When RhPdCuIn (F-43m, #216) is calculated with PBEsol, the K_0 is 178 GPa.